DFT results

r2SCAN meta-GGA gives penroseite (nickel diselenide) an incompressibility of 73 GPa. r2SCAN+rVV10 gives SrSnF4 [P4/nmm] an incompressibility of 37 GPa.